Calculated properties

LaRh2In3 (P6/mmm); PET-OMat-S (machine-learned potential); maximum zone-centre vibrational frequency of the computational cell 235.2 cm-1
CsZn4BiAs2 (P4/mmm), -2% strain applied along the [001] axis; PET-OMat-S (machine-learned potential); lowest optical-branch frequency at the BZ center (negative for an imaginary mode) -30.68 cm-1
ordered Pb2HgS1.5Se1.5 (C2/m); MACE-MPA-0 (machine-learned potential); ΔH_f -0.4 eV per atom
CuNiCo4 (F-43m); r2SCAN+rVV10; DOS within ~0.2 eV of E_F 0.912 states/eV per atom; spin polarization ratio near the Fermi energy -70.61 %; maximum site-projected spin moment 1.995 μB
Pd3Pt5B4 (Cm); PBEsol; DOS within ~0.4 eV of E_F 0.269 states/eV per atom; Voigt–Reuss–Hill shear modulus 53.85 GPa; polycrystalline Young's modulus (Hill) 149.9 GPa; maximum zone-centre vibrational frequency of the computational cell 688.6 cm-1; ΔH_mix relative to Pd2B (Pnnm) and Pt2B (Pnnm) -19.46 meV/atom; ν_VRH 0.392
KScTe2 (R-3m); PBEsol (remark: doubtful); mean electronic dielectric constant ε_∞ 8.548; n_∞ (orientational average) 2.924
La2Y3Ta2O12 (C2/m); PBEsol (remark: doubtful: a missing or small moment may come from starting with too little spin, or none); DOS within ~0.4 eV of E_F 0.088 states/eV per atom
Zr3Co (Cmcm), [010], [001] shear strain component = +2.25%; r2SCAN; DOS within ~0.2 eV of E_F 1.168 states/eV per atom; energy difference ΔE with respect to the unstrained lattice 1.276 meV/atom; shear component of the stress tensor 0.931 GPa
PtAu4 (I4/m), biaxially strained by -0.75% in the (100) plane; PBEsol; lowest optical-branch frequency at the BZ center (negative for an imaginary mode) 83.78 cm-1
ordered LuI0.5Cl0.5Br2 (P1), at the lattice parameters of In2IClBr4; rVV10; calculated lowest direct bandgap 3.105 eV
Ga6AsSb5 (P3m1); HISS; calculated lowest direct bandgap 0.288 eV
BaSrO4 (Cmmm); LDA; hole eff. mass (directional harmonic avg.) 2.394 mₑ
ordered Ga0.75Al0.25P0.25As0.75 (R3m), at 6 GPa; MACE-MPA-0 (machine-learned potential); lowest optical-branch frequency at the BZ center (negative for an imaginary mode) 48.82 cm-1
MgLi2SiSe4 (I-42m); r2SCAN; ΔH_f -1.1 eV per atom
ordered NbS1.5Se0.5 (Pm); HSE06+D3(BJ); average volume per atom 19 Å³/atom
ZrTiSe2Te2 (P3m1), +1% uniaxial strain along [11-20], other dimensions held; rVV10 (remark: without LO-TO splitting); highest Γ-point phonon frequency 258 cm-1